Crystal, Method, Remark, 0 K dissociation energy [eV]
unimolecular decomposition of isolated Ir(SiH3)⁻ to SiH3⁻ and atomic Ir, ωB97M-V//ωB97X-D3(BJ), not checked against measurements, 3.35
formation of the I⁺ fragment ion from gaseous CoI(CO)⁺ by neutral loss of Co(CO), ωB97M-V//ωB97X-D3(BJ), "not checked against measurements; includes a large, rough spin-orbit shift; a ground state's spin is unsure; spin-contaminated", 5.34